DFT results

compound, functional, remark, result
non-crystalline Al22.6Si11.5Hf7O34.7N24.1, r2SCAN+rVV10, a learned potential made the glass, mass density ρm 4.527 g cm⁻³; Young's modulus 180 GPa; average coordination number of the cations 4.58; mean bond length 1.880 Å; formation energy per atom (E_form) -2.39 eV per atom
non-crystalline antimony-tellurium (41 at.% Sb and 59 at.% Te), r2SCAN+rVV10, a learned potential made the glass, mass density ρm 5.854 g cm⁻³; Young's modulus 20.2 GPa; average coordination number Z 2.60; mean bond length 2.888 Å; formation energy per atom (E_form) 0.00858 eV per atom
"amorphous iron-cobalt-boron (39 at.% Fe, 31 at.% Co and 30 at.% B)", r²SCAN, a learned potential made the glass, mass density ρm 7.531 g cm⁻³; average coordination number Z 12.0; mean bond length 2.384 Å; formation energy per atom (E_form) -0.0299 eV per atom
non-crystalline Ta23.8Al6.7O69.5, r²SCAN, a learned potential made the glass, static dielectric constant 15.9
non-crystalline Hf19Mg14.1Ti4.9O62, r²SCAN, a learned potential made the glass, static dielectric constant 18.3
amorphous Hf27Ta27Ti24Nb22 oxide, r2SCAN with HSE06's shift, a learned potential made the glass, calculated optical gap E_opt from Tauc extrapolation 4.33 eV; n at 633 nm 2.177
"non-crystalline germanium-arsenic-tellurium-sulfur (11 at.% Ge, 30 at.% As, 43 at.% Te and 16 at.% S)", r²SCAN, a learned potential made the glass, static dielectric constant 19.9
"non-crystalline arsenic-antimony-tellurium-sulfur (5 at.% As, 25 at.% Sb, 45 at.% Te and 25 at.% S)", r2SCAN+rVV10, a learned potential made the glass, mass density ρm 5.168 g cm⁻³; Young's modulus 20.4 GPa; average coordination number Z 2.45; mean bond length 2.692 Å; formation energy per atom (E_form) -0.0360 eV per atom
non-crystalline antimony-sulfur (35 at.% Sb and 65 at.% S), r2SCAN+rVV10, a learned potential made the glass, mass density ρm 3.889 g cm⁻³; Young's modulus 19.7 GPa; mean bond length 2.466 Å; formation energy per atom (E_form) -0.155 eV per atom
non-crystalline In22.1Sn7.9Mg7.5Si2O60.5, r2SCAN+rVV10, a learned potential made the glass, mass density ρm 6.103 g cm⁻³; Young's modulus 124 GPa; average coordination number of the cations 5.50; mean bond length 2.104 Å; formation energy per atom (E_form) -2.03 eV per atom
"non-crystalline germanium-tellurium-selenium (44 at.% Ge, 22 at.% Te and 34 at.% Se)", r2SCAN with HSE06's shift, "a learned potential made the glass; this method failed a lab check: Tauc gap, between like materials", calculated optical gap E_opt from Tauc extrapolation 0.718 eV
amorphous Ge43S57, r²SCAN, a learned potential made the glass, static dielectric constant 12.4
non-crystalline Si22.3P8.2Zn2.3O67.3, r2SCAN with HSE06's shift, a learned potential made the glass, calculated optical gap E_opt from Tauc extrapolation 6.88 eV; n at 633 nm 1.489
non-crystalline Hf12.8Al11.1Ta9.7O66.4, r²SCAN, a learned potential made the glass, static dielectric constant 16.5
"non-crystalline arsenic-antimony-tellurium-sulfur (15 at.% As, 47 at.% Sb, 29 at.% Te and 9 at.% S)", r2SCAN+rVV10, a learned potential made the glass, mass density ρm 5.607 g cm⁻³; Young's modulus 24.0 GPa; average coordination number Z 2.75; mean bond length 2.775 Å; formation energy per atom (E_form) 0.0273 eV per atom
"non-crystalline Si0.593C0.308N0.099:H (9 at.% H, ρ = 2.366 g/cm³)", r2SCAN with HSE06's shift, a learned potential made the glass; this method failed a lab check: refractive index, n at 633 nm 2.952
non-crystalline Zr11.3Ti10.2Hf7.8Al4.8O65.9, r2SCAN+rVV10, a learned potential made the glass, mass density ρm 5.704 g cm⁻³; Young's modulus 135 GPa; average coordination number of the cations 5.97; mean bond length 2.035 Å; formation energy per atom (E_form) -3.51 eV per atom
non-crystalline Hf22.6Zr6.5Lu5.1O65.8, r2SCAN with HSE06's shift, a learned potential made the glass, calculated optical gap E_opt from Tauc extrapolation 5.30 eV; n at 633 nm 2.112
non-crystalline La18.8Si10.6Ta6O64.5, r2SCAN+rVV10, a learned potential made the glass, mass density ρm 5.664 g cm⁻³; Young's modulus 85.1 GPa; average coordination number of the cations 6.07; mean bond length 2.250 Å; formation energy per atom (E_form) -3.46 eV per atom
non-crystalline In27.7Hf10.2O62, r2SCAN with HSE06's shift, a learned potential made the glass, n at 633 nm 2.104
non-crystalline Hf18.3Nb7.4Ti6.4O67.9, r²SCAN, a learned potential made the glass, static dielectric constant 21.3
non-crystalline In19.8Al9.2Sn9.2O61.8, r²SCAN, a learned potential made the glass, static dielectric constant 15.2
non-crystalline Hf30Ti3.3O66.7, r2SCAN with HSE06's shift, a learned potential made the glass, calculated optical gap E_opt from Tauc extrapolation 4.32 eV; n at 633 nm 2.117
non-crystalline In27.2Ga7.8Mg3.3Zn2.9O58.8, r²SCAN, a learned potential made the glass, static dielectric constant 15.5